DFT results

When AgCdGaTe3 (Cm, no. 8) (temperature: 300) is calculated with Boltzmann equation in PET-OMat, on a structure that the potential relaxed and DFT didn't, the off-diagonal fraction κOD/κL at room temperature (phonon Boltzmann transport, MLFF) is 3.84 %, the MLIP-BTE ratio of four-phonon to total scattering for heat-conducting modes at room temperature is 24.0 %, the thermal-conductivity-weighted median phonon mean free path at room temperature from the BTE with a machine-learning interatomic potential is 70.9 nm, the κ_lat (a axis, 300 K, MLIP-BTE) is 1.68 W/mK, the lattice thermal conductivity along the b axis at room temperature from the Boltzmann transport equation with a machine-learning potential is 1.77 W/mK and the lattice thermal conductivity along the c axis at room temperature (BTE, MLIP) is 1.79 W/mK.

We ran DFT (r2SCAN) on Y4PtTe (Pnma) and found that its rms Fermi velocity is 2.40 10⁵ m/s, its plasma energy along the a direction is 1.24 eV, its ωp (E ∥ b) is 3.21 eV and its Drude plasma frequency for E ∥ c is 0.92 eV.